Computed values

Calculations on N on O's site in CaGeO3 perovskite in Pnma (site 8d at 0.21 0.54 0.71) with r2SCAN with HSE06 band edges yield a (+/0) CTL above the VBM of 1.45 eV, a (+/0) CTL below the CBM of 2.44 eV, a (0/-) CTL above the VBM of 2.30 eV and a (0/-) CTL below the CBM of 1.58 eV.